Calculated properties

At the r2SCAN+rVV10 level, the reaction MoO2(acac)2 → C10H13MoO6* + H* (by C-H scission, on the surface's metal atoms; MoO2(acac)2 = bis(acetylacetonato)dioxomolybdenum) on bare TaN(100) (cubic, distorted) (slab cell with a surface area of 1.54 nm²) (remark: this method missed its lab check on barriers; a structure isn't fully relaxed; crowded by its periodic images; its electronic state is in doubt; other bonds change too; the adsorbed molecule has a nearly broken bond; the ideal slab's distortion is peculiar to this cell) shows an E_TS − E_IS, with the adsorbed state as initial state (IS) of 0.58 eV. At the optB88-vdW//r2SCAN+rVV10 level, the reaction [C4H9S]* + RuCpEt(CO)2 → [C4H9S]Ru(C5H5)Et(CO)* + CO (RuCpEt(CO)2 = dicarbonyl(cyclopentadienyl)(ethyl)ruthenium) at a full inhibitor layer of butanethiol (bound by BuSH → C4H9S* + ½ H2; 5.6 per nm²) on clean TiN(100) (slab cell with a surface area of 1.78 nm²) (remark: not checked against measurements; from a constrained structure, not a true saddle; its electronic state is in doubt; the reference layer relaxed to a lower form) shows an E_TS − E_IS, with the adsorbed state as initial state (IS) of 5.45 eV. At the optB88-vdW//r2SCAN+rVV10 level, the reaction O-H* + Ir(MeCp)(chd) → O-Ir(chd)* + MeCpH (Ir(MeCp)(chd) = (1,3-cyclohexadiene)(methylcyclopentadienyl)iridium) on methylated amorphous SiO2 with 2.8 Si-CH3/nm² and 1.4 OH/nm² (model of SiOCH) (slab cell with a surface area of 1.45 nm²) (remark: r2SCAN+rVV10 missed its lab check on barriers; one patch of a glass that a learned potential made; the slab may have a lower form) shows an E_TS − E_IS, with the adsorbed state as initial state (IS) of 1.39 eV and an apparent barrier (transition state vs. separated reactants) of 0.42 eV. At the r2SCAN+rVV10 level, the reaction Ge-H* + PH2(tBu) → Ge-PH2* + isobutane (PH2(tBu) = (tert-butyl)phosphine) on Si0.5Ge0.5(100)-2×1 surface with one hydrogen atom bonded to each end of every dimer (slab cell with a surface area of 1.22 nm²) (remark: this method missed its lab check on barriers; a lower path may exist; a structure isn't fully relaxed; one random arrangement of the alloy) shows an E_TS − E_IS, with the adsorbed state as initial state (IS) of 2.93 eV and an apparent barrier (transition state vs. separated reactants) of 2.58 eV. According to optB88-vdW//r2SCAN+rVV10, the reaction [C4H9S]* + MoCl5 → Cl* + [C4H9S]MoCl4 at a full inhibitor layer of butanethiol (bound by BuSH → C4H9S* + ½ H2; 5.3 per nm²) on W(110), with half a layer of O in threefold hollows (2×1) (1.70 nm² cell) (remark: not checked against measurements; a higher saddle may lie on the way; an inhibitor lifts off the surface, over an unknown barrier; from a constrained structure, not a true saddle; the adsorbed precursor is ionized, so this holds only at about one per cell) has an E_TS − E_IS, with the adsorbed state as initial state (IS) of 1.68 eV. According to r2SCAN+rVV10, the reaction N-H* + HfCl4 → N-HfCl3* + HCl on β-Si3N4(0001) with 6.0 Cl and 6.0 NH per nm² (1.50 nm² cell) (remark: this method missed its lab check on barriers; a lower path may exist) has an E_TS − E_IS, with the adsorbed state as initial state (IS) of 3.66 eV and an apparent barrier (transition state vs. separated reactants) of 3.32 eV. At the rev-vdW-DF2//r2SCAN+rVV10 level, the reaction [C4H9S]* + Ru(EtCp)2 → EtCp* + [C4H9S]Ru(EtCp) (Ru(EtCp)2 = bis(ethylcyclopentadienyl)ruthenium) at a full inhibitor layer of butanethiol (bound by BuSH + NH2* → C4H9S* + NH3; 3.4 per nm²), less one molecule per cell, on Si(100)-(2×1) surface with one NH2 and one H per dimer and all NH2 groups aligned on one side of the row (slab cell with a surface area of 1.18 nm²) (remark: not checked against measurements; a higher saddle may lie on the way; crowded by its periodic images; from a constrained structure, not a true saddle) shows an E_TS − E_IS, with the adsorbed state as initial state (IS) of 3.69 eV. According to optB88-vdW//r2SCAN+rVV10, the reaction MoCp2H2 → MoH(C5H5)2* + H* (MoCp2H2 = bis(cyclopentadienyl)dihydridomolybdenum) on amorphous HfO2 film surface with an areal OH density of 6.7/nm² (slab cell with a surface area of 1.19 nm²) (remark: r2SCAN+rVV10 missed its lab check on barriers; from a constrained structure, not a true saddle; one patch of a glass that a learned potential made) has an E_TS − E_IS, with the adsorbed state as initial state (IS) of 2.56 eV and an apparent barrier (transition state vs. separated reactants) of 1.14 eV. According to optB88-vdW//r2SCAN+rVV10, the reaction Ru(EtCp)2 → Ru(EtCp)* + EtCp* (with further changes of bonds; Ru(EtCp)2 = bis(ethylcyclopentadienyl)ruthenium) on Ge(100)-(2×1), with one H on each dimer atom (1.28 nm² cell) (remark: r2SCAN+rVV10 missed its lab check on barriers; a lower path may exist; other bonds change too) has an E_TS − E_IS, with the adsorbed state as initial state (IS) of 2.97 eV and an apparent barrier (transition state vs. separated reactants) of 2.11 eV. According to rev-vdW-DF2//r2SCAN+rVV10, the reaction Ru(EtCp)2 → C14H17Ru* + H* (by C-H scission, on the surface's metal atoms; Ru(EtCp)2 = bis(ethylcyclopentadienyl)ruthenium) on (110) face of molybdenum with a half monolayer of atomic oxygen adsorbed in threefold hollow positions (2×1 periodicity) (slab cell with a surface area of 1.12 nm²) (remark: r2SCAN+rVV10 missed its lab check on barriers) has an E_TS − E_IS, with the adsorbed state as initial state (IS) of 0.70 eV and an apparent barrier (transition state vs. separated reactants) of -0.23 eV. According to r2SCAN+rVV10, the reaction C4H9S* + H2O → BuSH + OH* at a full inhibitor layer of butanethiol (bound by BuSH + OH* → C4H9S* + H2O; 5.7 per nm²) on wurtzite-structure (B4) CoO(0001) with 5.7 bridging OH per nm², standing in for the native oxide of cobalt (slab cell with a surface area of 1.40 nm²) (remark: this method missed its lab check on layers' densities and losses; includes a rearrangement of the surface) has an E_TS − E_IS, with the adsorbed state as initial state (IS) of 0.33 eV. At the HSE06-D3(BJ)//r2SCAN+rVV10 level, the reaction Ru(C6H6)(chd·H)* + H2 → Ru(chd·H)(H2)* + C6H6 (with the co-reactant's H-H bond parted) on amorphous Al2O3 carrying chemisorbed O-Ru(C6H6)(chd·H)* (from Ru(C6H6)(chd) + O-H*, H added to chd), 7.2 OH per nm² (slab cell with a surface area of 1.11 nm²) (remark: not checked against measurements; a higher saddle may lie on the way; a lower path may exist; one patch of a glass that a learned potential made; the slab has a lower form) shows an E_TS − E_IS, with the adsorbed state as initial state (IS) of 1.00 eV and an apparent barrier (transition state vs. separated reactants) of 0.86 eV. At the r2SCAN+rVV10 level, the reaction Ru(tmm)(CO)3 → Ru(tmm)(CO)2* + CO* (Ru(tmm)(CO)3 = tricarbonyl(trimethylenemethane)ruthenium) on clean (100) surface of copper (slab cell with a surface area of 1.01 nm²) (remark: this method missed its lab check on barriers; a higher saddle may lie on the way; the adsorbed molecule has a nearly broken bond) shows an E_TS − E_IS, with the adsorbed state as initial state (IS) of 0.82 eV. At the r2SCAN+rVV10 level, the reaction Mo(PhEt)2 → Mo(PhEt)* + PhEt (Mo(PhEt)2 = bis(ethylbenzene)molybdenum) on amorphous InGaZnO4 film surface with an areal OH density of 6.9/nm² (slab cell with a surface area of 1.16 nm²) (remark: this method missed its lab check on barriers; a lower path may exist; an electron probably moves on adsorption; crowded by its periodic images; one patch of a glass that a learned potential made; the slab has a lower form) shows an E_TS − E_IS, with the adsorbed state as initial state (IS) of 1.47 eV. At the rev-vdW-DF2//r2SCAN+rVV10 level, the reaction MoCl5 → MoCl4* + Cl* on OH-terminated hexagonal La2O3(0001) at a coverage of 10.0 OH nm⁻² (slab cell with a surface area of 1.20 nm²) (remark: r2SCAN+rVV10 missed its lab check on barriers; a higher saddle may lie on the way; a lower path may exist; includes a rearrangement of the surface; other bonds change too; the slab has a lower form; the surface has many forms, and lower ones may exist) shows an E_TS − E_IS, with the adsorbed state as initial state (IS) of 0.34 eV. At the rev-vdW-DF2//r2SCAN+rVV10 level, the reaction Hf(OtBu)4 → Hf(OtBu)3* + OtBu* (Hf(OtBu)4 = tetrakis(tert-butoxo)hafnium) at a full inhibitor layer of (dimethylamino)trimethylsilane (bound by SiMe3(NMe2) → SiC5H14N* + ½ H2; 1.9 per nm²) on bare Ru(0001) (1.57 nm² cell) (remark: not checked against measurements; from a constrained structure, not a true saddle; the inhibitors move aside, over an unknown barrier) shows an E_TS − E_IS, with the adsorbed state as initial state (IS) of 3.39 eV. At the rev-vdW-DF2//r2SCAN+rVV10 level, the reaction MoOCl3* + H2 → MoHCl3(OH)* on amorphous Ta2O5 at 4.7 OH per nm² with surface O-MoOCl3* formed via O-H* + MoOCl4 → O-MoOCl3* + HCl (slab cell with a surface area of 1.27 nm²) (remark: not checked against measurements; one patch of a glass that a learned potential made; the precursor's own reaction is doubtful; the slab has a lower form) shows an E_TS − E_IS, with the adsorbed state as initial state (IS) of 1.88 eV, an apparent barrier (transition state vs. separated reactants) of 1.80 eV and a reaction energy from the separated reactants to the adsorbed products, with the surface annealed of 0.59 eV. According to rev-vdW-DF2//r2SCAN+rVV10, the reaction Hf(NMe2)4 → C8H23HfN4* + H* (by C-H scission; Hf(NMe2)4 = tetrakis(dimethylamido)hafnium) on bare NiSi(010), in the setting Pnma, whose b is the shortest axis (1.13 nm² cell) (remark: r2SCAN+rVV10 missed its lab check on barriers; crowded by its periodic images; the slab has a lower form) has an E_TS − E_IS, with the adsorbed state as initial state (IS) of 1.32 eV and an apparent barrier (transition state vs. separated reactants) of -1.72 eV. At the ωB97M-V//r2SCAN+rVV10 level, the reaction C2H3O2* + H2 → AcOH + H* at a full inhibitor layer of acetic acid (bound by AcOH + OH* → C2H3O2* + H2O; 3.4 per nm²) on model native oxide of W: a-WO3, 4.1 OH nm⁻² (slab cell with a surface area of 1.46 nm²) (remark: r2SCAN+rVV10 missed its lab check on layers' densities and losses; from a constrained structure, not a true saddle; one patch of a glass that a learned potential made; the reference surface relaxed to a lower form) shows an E_TS − E_IS, with the adsorbed state as initial state (IS) of 1.20 eV and an apparent barrier (transition state vs. separated reactants) of 1.07 eV. At the optB88-vdW//r2SCAN+rVV10 level, the reaction Ru(tmm)(CO)3 → Ru(CO)3* + tmm* (Ru(tmm)(CO)3 = tricarbonyl(trimethylenemethane)ruthenium) on clean NiAl(110) (slab cell with a surface area of 0.92 nm²) (remark: r2SCAN+rVV10 missed its lab check on barriers; a higher saddle may lie on the way; the adsorbed molecule has a nearly broken bond; the saddle covers only part of the step; the saddle may be that of another motion) shows an E_TS − E_IS, with the adsorbed state as initial state (IS) of 0.34 eV. According to r2SCAN+rVV10, the reaction C3H9OSi* + H* → C3H10OSi at a full inhibitor layer of (dimethylamino)trimethylsilane (bound by SiMe3(NMe2) + H* → SiC3H9* + C2H7N; 2.5 per nm²) on disordered RuO2 layer on Ru(0001), with 3.8 OH per nm² (a model of ruthenium's native oxide) (1.57 nm² cell) (remark: this method missed its lab check on layers' densities and losses; its electronic state is in doubt; one patch of a glass that a learned potential made) has an activation energy barrier of 0.75 eV, a ΔE_rxn to the adsorbed products of 0.34 eV and an energy of desorption of the volatile product of 1.73 eV.